Formula, Symmetry, System, Theory, Calculated band gap Eg [eV]
In5Ga2PSb6, "R3m, no. 160", "(0001)-plane biaxial strain: +2%, cell clamped out of plane", hybrid DFT (HSE06), 0.00